First-principles data

At the harmonic transition-state theory on optB88-vdW//rev-vdW-DF2 level, Zn(C₂H₅)F(ads) → ZnF(ads) + C₂H₅(ads) on Pt(111) (remark: the same calculation in rev-vdW-DF2 missed its lab check on barriers; the saddle is mainly another motion than the bond's breaking) shows a log₁₀ of the forward rate constant kf (s⁻¹) at 200 °C of 10.8, a log₁₀ of the forward rate constant kf (s⁻¹) at 300 °C of 11.1, a log₁₀ of the forward rate constant kf (s⁻¹) at 400 °C of 11.4, a log10(k_rev/s⁻¹) at 300 °C, per site at unit coverages of 1.2 and a reactive sticking coefficient at 300 °C (log10) of 0.0.